Calculated properties

## Sc2Zr8O19 in P-4m2
r2SCAN results
remark: signs depend on the cell's orientation
piezoelectric stress coefficient e15: -0.82 C/m²
piezoelectric stress coefficient e31: 0.03 C/m²

## Na2ZnGeO4 in Pc
r2SCAN results
remark: signs depend on the cell's orientation
piezoelectric stress coefficient e11: 0.95 C/m²
piezoelectric stress coefficient e12: -0.32 C/m²
piezoelectric stress coefficient e13: -0.54 C/m²
piezoelectric stress coefficient e15: 0.02 C/m²
piezoelectric stress coefficient e24: -0.03 C/m²
piezoelectric stress coefficient e26: -0.32 C/m²

## ZnCrSF5 in P1
r²SCAN+U and HSE06 results
remark: signs depend on the cell's orientation
piezoelectric stress coefficient e31: -0.10 C/m²
piezoelectric stress coefficient e32: -0.10 C/m²
piezoelectric stress coefficient e33: -0.27 C/m²
piezoelectric stress coefficient e34: -0.06 C/m²
piezoelectric stress coefficient e35: 0.06 C/m²
piezoelectric stress coefficient e36: 0.02 C/m²

## NaHSO4·H2O in Cc
r2SCAN results
remark: signs depend on the cell's orientation
piezoelectric stress coefficient e11: -0.10 C/m²
piezoelectric stress coefficient e12: -0.07 C/m²
piezoelectric stress coefficient e13: -0.14 C/m²
piezoelectric stress coefficient e15: 0.04 C/m²
piezoelectric stress coefficient e24: 0.04 C/m²
piezoelectric stress coefficient e26: 0.03 C/m²

## B2S2O9 in C2
r²SCAN+rVV10 and r²SCAN results
remark: signs depend on the cell's orientation
piezoelectric stress coefficient e34: -0.09 C/m²
piezoelectric stress coefficient e36: -0.05 C/m²

## Ag2InGaS4 in I-4
r2SCAN results
remark: signs depend on the cell's orientation
piezoelectric stress coefficient e14: 0.35 C/m²
piezoelectric stress coefficient e15: -0.02 C/m²
piezoelectric stress coefficient e31: -0.04 C/m²
piezoelectric stress coefficient e36: 0.20 C/m²

## ordered Hg0.75Zn0.25S in P-43m
r²SCAN+rVV10 and r²SCAN results
remark: signs depend on the cell's orientation
piezoelectric stress coefficient e14: 0.72 C/m²

## BeZnTe2 in I-42d
r²SCAN+rVV10 and r²SCAN results
remark: signs depend on the cell's orientation
piezoelectric stress coefficient e14: -0.10 C/m²
piezoelectric stress coefficient e36: -0.13 C/m²

## Bi2MnInO6 in P1
r²SCAN+U and HSE06 results
remark: signs depend on the cell's orientation
piezoelectric stress coefficient e21: 1.69 C/m²
piezoelectric stress coefficient e22: 1.67 C/m²
piezoelectric stress coefficient e23: 0.10 C/m²
piezoelectric stress coefficient e24: -0.04 C/m²
piezoelectric stress coefficient e25: -0.03 C/m²
piezoelectric stress coefficient e26: -0.38 C/m²

## AgMgP in F-43m
r2SCAN results
remark: signs depend on the cell's orientation
piezoelectric stress coefficient e14: -0.21 C/m²

## Pb2O(CO3) in P212121
r2SCAN results
remark: signs depend on the cell's orientation
piezoelectric stress coefficient e14: 0.14 C/m²
piezoelectric stress coefficient e25: 0.02 C/m²
piezoelectric stress coefficient e36: -0.13 C/m²

## Sr2La2MgTi3O12 in P1
r2SCAN results
remark: signs depend on the cell's orientation
piezoelectric stress coefficient e31: -0.60 C/m²
piezoelectric stress coefficient e32: 0.58 C/m²
piezoelectric stress coefficient e33: -0.03 C/m²
piezoelectric stress coefficient e34: -0.44 C/m²
piezoelectric stress coefficient e35: -0.32 C/m²
piezoelectric stress coefficient e36: -0.22 C/m²

## Al4Sc2Sr6O15 in C2
r2SCAN results
remark: signs depend on the cell's orientation
piezoelectric stress coefficient e34: 0.10 C/m²
piezoelectric stress coefficient e36: 0.11 C/m²

## MgV5O10 in P1
r²SCAN+U and HSE06 results
remark: signs depend on the cell's orientation
piezoelectric stress coefficient e31: -0.31 C/m²
piezoelectric stress coefficient e32: -0.44 C/m²
piezoelectric stress coefficient e33: -0.57 C/m²
piezoelectric stress coefficient e34: -0.08 C/m²
piezoelectric stress coefficient e35: 0.22 C/m²
piezoelectric stress coefficient e36: 0.27 C/m²

## Bi2Ni4Hf3Sb2 in I-42m
r2SCAN results
remark: signs depend on the cell's orientation
piezoelectric stress coefficient e14: -0.06 C/m²
piezoelectric stress coefficient e36: 0.00 C/m²

## Cu2MgSiS4 in Pmn21
r2SCAN results
remark: signs depend on the cell's orientation
piezoelectric stress coefficient e15: -0.10 C/m²
piezoelectric stress coefficient e24: -0.12 C/m²
piezoelectric stress coefficient e31: -0.19 C/m²
piezoelectric stress coefficient e32: -0.16 C/m²
piezoelectric stress coefficient e33: 0.37 C/m²

## ordered Zr0.5Ti0.5S3 in Pm
r²SCAN+rVV10 and r²SCAN results
remark: signs depend on the cell's orientation
piezoelectric stress coefficient e11: 0.02 C/m²
piezoelectric stress coefficient e12: 0.00 C/m²
piezoelectric stress coefficient e13: 0.00 C/m²
piezoelectric stress coefficient e15: -0.01 C/m²
piezoelectric stress coefficient e24: 0.05 C/m²
piezoelectric stress coefficient e26: 0.01 C/m²

## Ti4MgO8 in P1
r²SCAN+U and HSE06 results
remark: signs depend on the cell's orientation
piezoelectric stress coefficient e11: 0.48 C/m²
piezoelectric stress coefficient e12: 1.34 C/m²
piezoelectric stress coefficient e13: -0.61 C/m²
piezoelectric stress coefficient e14: 0.00 C/m²
piezoelectric stress coefficient e15: -0.12 C/m²
piezoelectric stress coefficient e16: -0.09 C/m²

## ordered CdSn0.5Si0.5P2 in I-4
r2SCAN results
remark: signs depend on the cell's orientation
piezoelectric stress coefficient e14: 0.16 C/m²
piezoelectric stress coefficient e15: 0.00 C/m²
piezoelectric stress coefficient e31: -0.03 C/m²
piezoelectric stress coefficient e36: 0.00 C/m²

## K4Al3Si3O12Cl in P-43n
r2SCAN results
remark: signs depend on the cell's orientation
piezoelectric stress coefficient e14: -0.01 C/m²

## NbTaScO6 in P42nm
r²SCAN and HSE06 results
remark: signs depend on the cell's orientation
piezoelectric stress coefficient e15: 0.27 C/m²
piezoelectric stress coefficient e31: -0.30 C/m²
piezoelectric stress coefficient e33: -0.06 C/m²

## ordered CuIn0.5Al0.5SeS in C2
r2SCAN results
remark: signs depend on the cell's orientation
piezoelectric stress coefficient e14: 0.01 C/m²
piezoelectric stress coefficient e16: -0.13 C/m²
piezoelectric stress coefficient e21: -0.20 C/m²
piezoelectric stress coefficient e22: 0.00 C/m²
piezoelectric stress coefficient e23: 0.19 C/m²
piezoelectric stress coefficient e25: 0.01 C/m²

## Mo2Gd5O12 in P1
r²SCAN+U and HSE06 results
remark: signs depend on the cell's orientation
piezoelectric stress coefficient e21: -0.05 C/m²
piezoelectric stress coefficient e22: -0.01 C/m²
piezoelectric stress coefficient e23: -0.01 C/m²
piezoelectric stress coefficient e24: -0.04 C/m²
piezoelectric stress coefficient e25: 0.02 C/m²
piezoelectric stress coefficient e26: -0.03 C/m²

## Ga2Mg2SrN4 in Cm
r2SCAN results
remark: signs depend on the cell's orientation
piezoelectric stress coefficient e11: -0.56 C/m²
piezoelectric stress coefficient e12: 0.04 C/m²
piezoelectric stress coefficient e13: 0.05 C/m²
piezoelectric stress coefficient e15: -0.13 C/m²
piezoelectric stress coefficient e24: -0.01 C/m²
piezoelectric stress coefficient e26: -0.17 C/m²

## brownmillerite-type Fe2Sr2O5 in Ima2
r²SCAN+U and HSE06 results
remark: signs depend on the cell's orientation
piezoelectric stress coefficient e15: -0.48 C/m²
piezoelectric stress coefficient e24: -0.06 C/m²
piezoelectric stress coefficient e31: -0.61 C/m²
piezoelectric stress coefficient e32: -0.15 C/m²
piezoelectric stress coefficient e33: 0.30 C/m²

## WPtSrO6 in P312
r2SCAN results
remark: signs depend on the cell's orientation
piezoelectric stress coefficient e14: 0.21 C/m²
piezoelectric stress coefficient e22: -0.17 C/m²

## Ti2CrAl2CuS8 in Cm
r²SCAN+U and HSE06 results
remark: signs depend on the cell's orientation
piezoelectric stress coefficient e11: 0.16 C/m²
piezoelectric stress coefficient e12: -0.05 C/m²
piezoelectric stress coefficient e13: 0.00 C/m²
piezoelectric stress coefficient e15: 0.09 C/m²
piezoelectric stress coefficient e24: 0.01 C/m²
piezoelectric stress coefficient e26: -0.21 C/m²

## CdBeSi2P4 in I-4
r2SCAN results
remark: signs depend on the cell's orientation
piezoelectric stress coefficient e14: 0.05 C/m²
piezoelectric stress coefficient e15: -0.03 C/m²
piezoelectric stress coefficient e31: 0.02 C/m²
piezoelectric stress coefficient e36: 0.09 C/m²

## BaAlSi5O2N7 in P1
r2SCAN results
remark: signs depend on the cell's orientation
piezoelectric stress coefficient e11: 0.83 C/m²
piezoelectric stress coefficient e12: -0.01 C/m²
piezoelectric stress coefficient e13: 0.25 C/m²
piezoelectric stress coefficient e14: -0.77 C/m²
piezoelectric stress coefficient e15: -0.02 C/m²
piezoelectric stress coefficient e16: -0.05 C/m²